DFT results

Calculations on a surface Zn atom (bonded to 4 O; 1.4 Å below the adsorbate-free surface's top heavy atom) beside the adsorbed product of the step OH* + NH3 → NH2* + H2O on hydroxylated wurtzite ZnO(0001) (5.6 bridging OH/nm²) (surface coverage 0.92 nm⁻²) with r2SCAN ΔSCF on r2SCAN+rVV10 geometries (remark: the slab has an unscreened polarization field; the slab's own field lowers the top's lines by roughly 0.2 eV against the substrate's; its calibration, in a metal, may not carry over; the product may have lower forms) yield an EB(Zn 2p3/2) (adsorbate-free surface E_vac = 0, calibrated to one experimental line) of 1024.77 eV.